First-principles data

- bare TiN(100), bis(ethylcyclopentadienyl)ruthenium adsorbed on a full inhibitor layer of iodoethane (bound by EtI → C2H5* + I*; 1.7 per nm²), 1.78 nm² cell, gas at 10 Pa: transition-state theory on optB88-vdW//r2SCAN+rVV10 (remark: not checked against measurements; with estimated vibrations) base-10 logarithm of the equilibrium fractional coverage of the intact adsorbate at 250 °C, without reactions 0.0
- amorphous HfO2 with 6.7×10¹⁴ OH/cm², reaction O-H* + GaMe3 → O-GaMe2* + CH4 (GaMe3 = trimethylgallium) at a full inhibitor layer of aniline (bound by aniline + OH* → C6H6N* + H2O; 4.2 per nm²), less one molecule per cell,, 1.19 nm² cell: r2SCAN+rVV10 (remark: not checked against measurements; one patch of a glass that a learned potential made) transition-state energy referenced to the reactants at infinite separation -0.26 eV, activation energy from the adsorbed state 0.44 eV, ΔE‡ shift of the TS level by the inhibitor (inhibited − uninhibited, best site on each) 0.39 eV, reaction energy to the adsorbed products, relative to the separated reactants -2.05 eV, overall energy change of reaction from isolated reactants to isolated products -1.89 eV